Computed values

GGA-PBEsol gives RhMo3 (Pm-3n) (remark: without LO-TO splitting) an ω_max(Γ) of 280 cm⁻¹.